Formula	Case	Theory	Remark	Result
cluster of 2 Au atoms on a MoSe2 monolayer	adsorption only, no surface reaction	GGA-PBEsol	the same calculation in r2SCAN+rVV10 missed its lab check	flat-lying to heaped or upright conversion energy -0.23 eV
the reaction SiH3Cl* → SiH2Cl* + H* on Si-terminated tetragonal MoSi2(112) precovered with 8.1 Cl per nm²	1.24 nm² cell	rev-vdW-DF2	this method missed its lab check on clean surfaces' barriers; the surface itself rearranges; the layer has a lower arrangement that the search missed; the layer rearranges into a higher form than its reference, and a lower one may exist; may include a further rebuilding of the surface	forward barrier Ea,fwd, referenced to the adsorbed reactant 1.76 eV
initially bare Si(111), with adatoms and rest atoms (2×2), after adsorbing 5.2 F per nm²	reaction 1/2 F2(g) → F(surface), 1.53 nm² cell	HSE06//r2SCAN+rVV10	r2SCAN+rVV10 missed its lab check on metals; a rebuilt layer, which a real surface needn't reach	average ΔE of reaction over the coverage range from zero to the present coverage -4.73 eV; interval-averaged reaction energy (coverage from 3.9/nm² to the current coverage) -4.47 eV
cubic diamond (C)	native C interstitial (C(i)), N↑ − N↓ equivalent to 1 μB at q = -1 and 0 μB at q = -2, higher-lying local minimum at q = -1	HSE06 + one-dimensional multiphonon theory	other routes probably dominate; such values missed their lab check badly, and real capture can be far faster	electron-capture cross section of the -1 charge state at room temperature, direct multiphonon process 1.4e-20 cm²; electron-capture cross section of the -1 charge state at 150 K, direct multiphonon process 1.5e-21 cm²; electron-capture cross section of the -1 charge state at 450 K, direct multiphonon process 4.7e-20 cm²; Cn (300 K, direct multiphonon capture, defect charge q = -1 before capture) 2.4e-13 cm³/s; thermal activation energy of σn near 300 K, electron capture at q = -1 0.08 eV
A-type La2O3	Y–vacancy complex (YLa–VO), most stable configuration of each charge state	HSE	its two charges lie on unlike sites or axes; not checked against measurements	transition level ε(2+/+) measured from the VBM 3.93 eV; rate of change with pressure of ET − EV for the (+2/+1) level 1 meV/GPa; pressure coefficient of the energy separation from the (+2/+1) level up to the CBM 4 meV/GPa
gas-phase DI process e⁻ + W(CO)3(PH3) → 2e⁻ + W(CO)3⁺ + PH3	-	CCSD(T)//ωB97X-D3(BJ)	not checked against measurements	0 K thermochemical threshold energy 9.62 eV
2H-WSe2	O–H complex (O(Se)–H(i)), 2H polytype, at the measured lattice, charge 0, C3v symmetry, local vibrational mode: the highest of 4, mainly a stretch of O-H	HSE	-	harmonic frequency calculated in the 72-atom host supercell with one k-point 3344 cm^-1
dehydrated amorphous SiO2 with strained, exposed Si sites and 1.4 free OH/nm²	Ta atom (bonded to 5 N, and to O of the surface) of intact adsorbed Ta(NMe2)5, surface coverage 0.69 nm⁻²	r2SCAN+rVV10	one small patch, and a learned potential made the glass; the surface is metastable, as it has a lower form; at best metastable, as a reacted form is lower	shortest Ta-N bond distance 1.99 Å; maximum Ta–N bond length 2.28 Å; r(Ta_ads–O_surf) 2.18 Å; vertical distance above the highest heavy atom of the adsorbate-free surface 1.6 Å
wurtzite BeO	B–F complex (BBe–FO), most stable configuration of each charge state	HSE	not checked against measurements	lowest eigenvalue of the elastic dipole tensor in charge state 0 (positive for lattice expansion) -1.4 eV; second-largest principal component of the elastic dipole tensor for charge state 0 (positive if the defect expands the lattice) 4.0 eV; highest principal component of the elastic dipole tensor, P_max (charge state 0, positive for expansion of the host) 19.8 eV
amorphous phase of In-Ga-Zn-O with 2:1:3 cation stoichiometry	O atom (bonded to 1 Ga and 3 Zn at 1.90 to 2.11 Å), melt-quench model no. 3, without defects	r²SCAN	such values missed their lab check; a learned potential made the glass	nuclear quadrupole coupling constant C_Q of ¹⁷O -1.70 MHz; asymmetry parameter of the nuclear quadrupole interaction 0.64
a Si dangling bond (backed by two Si and one O) with added F near the interface of Al-doped HfO2/SiO2 on Si(001)	0.6 Å into the Si from interface 1, the upper (001) face of Si against SiO2	HSE	one site in one model	total spin magnetization in charge state 0 0.00 μ_B; minimum bond length at the F atom (F–Si bond), charge state 0 1.590 Å; q_IAO(F), charge state 0 -0.53 e
amorphous In-Ga-Zn oxide (In:Ga:Zn = 1:1:4)	O atom (bonded to 1 In, 1 Ga and 2 Zn; 3.21 Å from the defect) at interstitial H (charge -1; as a hydroxyl; nearest metals Zn at 2.5 Å, Zn at 2.5 Å, In at 2.7 Å, Zn at 2.7 Å and Zn at 2.8 Å)	r²SCAN	not checked against measurements; a learned potential made the glass; metals trap two of the electrons, and in HSE06 such forms are almost never as stable as charge +1; includes a lasting rearrangement of the glass; without the cell's charged background, about 0.2 eV higher per unit of positive charge; with the core hole its sign may differ	initial-state O 1s core-level binding energy shift relative to the O average in the defect-free film 0.09 eV; O 1s binding energy shift in the initial-state approximation, relative to the same atom without the defect -0.66 eV